## polar orthorhombic HfO2 (Pca21), Zr–O defect pair (Zr_Hf–O_i), charge +1, spin 1/2, about C1 symmetry, nucleus: O with 1 O at 1.31 Å, 1 Hf at 2.14 Å and 1 Zr at 2.20 Å, part of the defect and with the most spin
DFT-HSE06 results
remark: this charge is never the stable one; the electron may be partly the host's own; the sign means little, as η is near 1
eQV_zz/h at the ¹⁷O nucleus: -12.8 MHz
electric field gradient asymmetry parameter: 0.98

## θ-Al2O3 (C2/m), Hf–vacancy defect pair (Hf_Al–V_O), charge 0, spin 1/2, on the Al site with 6 O at a mean 1.93 Å and the O site with 3 Al at a mean 1.79 Å, about Cs symmetry, nucleus: O with 2 Al at 1.75 to 1.89 Å and 1 Hf at 2.07 Å, 2.07 Å from the atom with the most spin, mean of 2 alike
DFT-HSE06 results
remark: the sign means little, as η is near 1
eQV_zz/h at the ¹⁷O nucleus: -2.35 MHz
electric field gradient asymmetry parameter: 0.92